Simulation summary

At the transition-state theory on HSE06-D3(BJ)//r²SCAN+rVV10 level, the reaction Si-H* + ZrCl4 → Si-Cl* + ZrHCl3 (ligand's swap with surface hydrogen) on Si(100)-2×1 fully terminated by H–Si–Si–H dimers (simulation cell of area 1.18 nm²) (remark: not checked against measurements; the products lie above the transition state) shows a log10(k$_f$/s⁻¹) at 300 °C starting from the adsorbed pre-reaction complex of 2.6 and a log10(k$_f$/s⁻¹) at 400 °C starting from the adsorbed pre-reaction complex of 4.0.